Calculated properties

compound; system; functional; remark; ⁶⁷Zn NMR quadrupolar coupling parameter C_Q [MHz]
underdense amorphous InGaZnO4 of density 5.24 g/cm³; Zn atom (bonded to 4 O at 1.92 to 2.01 Å), non-defective cell, melt-quench realization 3; HSE06 on r2SCAN geometries; "such values missed their lab check; a learned potential made the glass"; 38.4